Computed values

* Ti3VCN (Amm2): MACE-MPA-0 (machine-learned potential) (remark: without LO-TO splitting) ω_max(Γ) 600 cm^-1